Crystal, Symmetry, System, Functional, Remark, Result, measured
ordered In0.2Ga0.4Al0.4As, Cm, -, LAK, -, hole mass (harmonic mean over directions) 0.206 m_e, -
SiO2, P1, "neutral O vacancy (site 1 of 8), 24-atom cell", DFT-PBEsol, -, mean outward shift of the defect site's first shell of neighbours -0.158 Å; largest shift of a host atom 0.291 Å, -
HfTiN2, P4/mmm, "H substituting for N (next to 4 Hf and 2 Ti), under +2% of biaxial strain in the (001) plane, 1 in 16", DFT-PBEsol, -, density of states within about 0.4 eV of the Fermi level 0.412 states/eV per atom, -
ordered Ba0.75Sr0.25, Fm-3m, -, DFT-PBEsol, -, density 3.670 g/cm³; mean distance to the nearest neighbour 4.187 Å; lattice constant a 9.670 Å; mean distance from Sr to its 8 nearest neighbours 4.187 Å; mean distance from Ba to its 8 nearest neighbours 4.187 Å, -
Hf2CH, R-3m, "(10-10) slab, 3.8 Å film", DFT-PBEsol, -, density of states within about 0.2 eV of the Fermi level 0.878 states/eV per atom, -
Fe2S3, R-3c, "(0001) surface, 4.7 Å film", SevenNet-0 (machine-learned potential), -, surface energy 0.70 J/m², -
ordered Cs0.25K0.25Na0.5, P4/mmm, -, DFT-PBE, -, density of states within about 0.4 eV of the Fermi level 0.682 states/eV per atom; energy of mixing from CsK3 and CsNa3 in the P4/mmm structure -4.804 meV/atom, -
GeSiCSn, R3m, "neutral tin antisite on the germanium site (SnGe), under -2% of biaxial strain in the (0001) plane (on the ordered crystal's own axes), 28-atom cell", optB88-vdW, -, density of states within about 0.4 eV of the Fermi level 0.071 states/eV per atom, -
cobalt platinum silicide (CoPtSi4), R-3m, "(11-20) slab, 3.9 Å film", DFT-r2SCAN, -, density of states within about 0.2 eV of the Fermi level 0.387 states/eV per atom, -
ordered Ga0.4Al0.6As, -, "(100)-oriented film, about 8 Å thick ({110} on the underlying cubic axes), with Sb for the outermost As", DFT-PBE, -, calculated band gap 0.59 eV, -
strontium zirconium oxide (SrZrO2), R3m, "(11-20) slab, 5.4 Å film", DFT-PBEsol, -, electron affinity 2.71 eV, -
zinc arsenide (ZnAs), Pbca, "(010) slab, 3.7 Å film", PW91, -, ionization potential 4.79 eV, -
monoclinic Cu2GeS3, Cc, "(010) surface, 11.1 Å film", DFT-PBEsol, -, ionization potential 5.07 eV, -
CaSi2, -, "(11-20) film, about 8 Å thick, with Sr for the outermost Ca", DFT-PBE, -, density of states within about 0.2 eV of the Fermi level 0.372 states/eV per atom, -
ζ-Fe2N-type W2C, -, "neutral carbon interstitial (C_i), 24-atom cell", DFT-PBEsol, -, density of states within about 0.4 eV of the Fermi level 0.490 states/eV per atom, -
HfTiBN, R3m, "selenium-for-boron substitution (SeB), 14.3% Se", DFT-PBEsol, -, density of states within about 0.4 eV of the Fermi level 0.263 states/eV per atom, -
CdInAlO4, R3m, "Ge substituting for Al, 1 in 4", DFT-PBEsol, -, substitution energy 3.71 eV, -
FeB-type ZrSi, -, -, DFT-r2SCAN, -, density of states within about 0.2 eV of the Fermi level 0.237 states/eV per atom, -
lithium rhodium mercury silicide (Li4Rh2HgSi), R3m, "indium-for-silicon substitution (InSi), 1 in 4", MS2, -, density of states within about 0.4 eV of the Fermi level 0.364 states/eV per atom, -
Si3N4, -, "(0001)-oriented film, about 7 Å thick", DFT (LDA), -, electron affinity 4.23 eV, -
hafnium titanium niobium nitride (Hf2Ti2NbN5), Cm, -, DFT-PBEsol, -, density of states within about 0.4 eV of the Fermi level 0.372 states/eV per atom, -
Si5C, I-4m2, "N substituting for C, 1 in 5", DFT-PBEsol, -, substitution energy -0.65 eV, -
Si3H, P-3m1, "sheet, 2 layers", HSE06@PBE, -, electron affinity 3.46 eV, -
ordered In0.8Ga0.2Sb, I-4m2, "(100) slab, 9.3 Å film", DFT-r2SCAN, -, electron affinity 3.98 eV, -
niobium arsenide (NbAs), I4_1md, "(100) slab, 8.6 Å film", PET-OMat-S (machine-learned potential), -, surface energy 2.19 J/m², -
rock-salt CdO, -, "(001) slab, 12.0 Å film", SevenNet-0 (machine-learned potential), -, surface energy 0.52 J/m², "CdO (Fm-3m): mean surface energy 0.5 J/m² (rough surface enthalpy from heat of dissolution of powder, heat of solution calorimetry)"
ordered InTe0.25Se0.25S0.5, Cm, "atomically thin sheet, 2 layers", PBE0@PBE, -, calculated smallest direct gap 2.415 eV, -
ordered Hf0.125Ti0.875Si, Pm, "neutral titanium-site vacancy (VTi) (site 2 of 7), 32-atom cell", DFT-r2SCAN, -, density of states within about 0.4 eV of the Fermi level 0.429 states/eV per atom, -
zirconium oxide (ZrO2), P4_2/nmc, "(100) slab, 9.0 Å film", HSE06@PBE, -, ionization potential 6.26 eV, -
Ga2NP, R3m, -, DFT-PBE, -, lattice constant a 3.561 Å; lattice constant c 17.66 Å; density 4.736 g/cm³; mean distance to the nearest neighbour 2.089 Å; shortest distance between two atoms 1.974 Å, -
intermetallic MgAl4, P-1, "(010) slab, 4.7 Å film", DFT-PBEsol, -, density of states within about 0.2 eV of the Fermi level 0.405 states/eV per atom, -
lead zirconium tin oxide (Pb2ZrSnO6), P4mm, -, DFT-PBE, doubtful: it includes the strain energy of another functional's geometry, formation energy -1.86 eV per atom, -